{"formula": "gaseous Te(vinyl)2", "case": "name: divinyltellurium", "xc": "binary-encounter-Bethe (BEB) theory on Hartree-Fock orbitals with an ωB97M-V threshold", "remark": "this method missed its lab check", "maximum total electron-impact ionization cross section [Å²]": 14.8}
{"formula": "gaseous Pt(CO)2(PH3)", "case": "name: dicarbonyl(phosphine)platinum", "xc": "binary-encounter-Bethe (BEB) theory on G0W0 levels//ωB97X-D3(BJ)", "remark": "not checked against measurements", "maximum total electron-impact ionization cross section [Å²]": 18.3, "peak position of the electron-impact ionization cross section [eV]": 76}
{"formula": "gaseous VO2Cl", "case": "name: chlorodioxovanadium", "xc": "binary-encounter-Bethe (BEB) theory on G0W0 levels//ωB97X-D3(BJ)", "remark": "not checked against measurements", "maximum total electron-impact ionization cross section [Å²]": 9.51, "peak position of the electron-impact ionization cross section [eV]": 88}
{"formula": "gaseous GeH", "case": "name: germylidyne radical", "xc": "binary-encounter-Bethe (BEB) theory on G0W0 levels//ωB97X-D3(BJ)", "remark": "this method missed its lab check", "maximum total electron-impact ionization cross section [Å²]": 5.07}
{"formula": "gaseous GaF3(thf)", "case": "name: trifluoro(tetrahydrofuran)gallium", "xc": "binary-encounter-Bethe (BEB) theory on G0W0 levels//ωB97X-D3(BJ)", "remark": "this method missed its lab check", "maximum total electron-impact ionization cross section [Å²]": 17.4}
{"formula": "gaseous Ga(NEt2)2", "case": "name: bis(diethylamido)gallium", "xc": "binary-encounter-Bethe (BEB) theory on Hartree-Fock orbitals with an ωB97M-V threshold", "remark": "this method missed its lab check", "maximum total electron-impact ionization cross section [Å²]": 28.7}
{"formula": "gaseous ZnEt(NHMe)", "case": "name: ethyl(methylamido)zinc", "xc": "binary-encounter-Bethe (BEB) theory on G0W0 levels//ωB97X-D3(BJ)", "remark": "this method missed its lab check", "maximum total electron-impact ionization cross section [Å²]": 14.9}
{"formula": "gaseous InMe2Et", "case": "name: ethyldimethylindium", "xc": "binary-encounter-Bethe (BEB) theory on G0W0 levels//ωB97X-D3(BJ)", "remark": "this method missed its lab check", "maximum total electron-impact ionization cross section [Å²]": 17.7}
{"formula": "gaseous GaH(NMe2)", "case": "name: (dimethylamido)hydridogallium", "xc": "binary-encounter-Bethe (BEB) theory on Hartree-Fock orbitals with an ωB97M-V threshold", "remark": "this method missed its lab check", "maximum total electron-impact ionization cross section [Å²]": 11.3}
{"formula": "gaseous AsMe2(NHtBu)", "case": "name: (tert-butylamino)dimethylarsine", "xc": "binary-encounter-Bethe (BEB) theory on G0W0 levels//ωB97X-D3(BJ)", "remark": "this method missed its lab check", "maximum total electron-impact ionization cross section [Å²]": 25.3}
{"formula": "gaseous [InBr3]2", "case": "name: indium tribromide dimer", "xc": "binary-encounter-Bethe (BEB) theory on G0W0 levels//ωB97X-D3(BJ)", "remark": "this method missed its lab check", "maximum total electron-impact ionization cross section [Å²]": 31.6}
{"formula": "gaseous GeHBr2", "case": "name: dibromogermyl radical", "xc": "binary-encounter-Bethe (BEB) theory on Hartree-Fock orbitals with an ωB97M-V threshold", "remark": "this method missed its lab check", "maximum total electron-impact ionization cross section [Å²]": 11.6}